{"formula": "PtPd12Bi3", "sg": "No. 123", "case": "neutral Pt_Bi (site 2 of 2), 32 atoms per supercell, pure elements as reference", "xc": "GGA-PBEsol", "formation energy [eV]": 1.09}
{"formula": "Ti3Cu4Ge2", "sg": "P-62m", "xc": "GGA-PBEsol", "enthalpy of formation [eV/atom]": -0.41}